Calculated properties

At the GGA-PBEsol level, a (11-20)-oriented surface of SrMgCu2Ga2 (P-3m1) (6.4 Å film) shows an electron work function of 3.87 eV. At the r2SCAN+rVV10 level, the (001) surface of Co2Cu5 (C2/m) (7.6 Å film) shows a net spin moment of 0.58 μB per atom. According to r2SCAN+D3(BJ), BaPd2Cd (Pmmn) has a near-Fermi-level density of states (DOS, window half-width ≈ 0.4 eV) of 0.377 states/eV per atom. At the PBEsol+DMFT level, the (110) surface of B19 TiPt (Pmma) (4.7 Å film) shows a largest long-lived d-shell local moment in the paramagnetic state of 0.169 μB, a largest instantaneous d-electron local moment of 1.594 μB and a quasiparticle mass enhancement 1/Z of 1.161. According to HSE06, a (010)-oriented surface of Pb2HgS3 (C2/m) (14.8 Å film) has a mean nearest-neighbor separation of 2.570 Å, a distance between the top and bottom atomic planes of the slab of 12.25 Å and a separation of the closest pair of atoms of 2.385 Å. According to GGA-PBEsol, a (100)-oriented surface of Cs2CuAuCl6 (I4/mmm) (14.2 Å film) has an electron affinity (EA) of 5.18 eV. According to GGA-PBEsol, an Ag substitutional on Pt in SrMg2PtSi (I4mm) (1 in 5) has a substitution energy E_sub of 1.34 eV. According to GGA-PBEsol, the (010) surface of BaBi2O6 (Fddd) (6.1 Å film) has a surface energy per unit area of 0.74 J/m2.